W4Rh (I4/m) / SevenNet-l3i5 (machine-learned potential) / volume: 16.0 Å³ per atom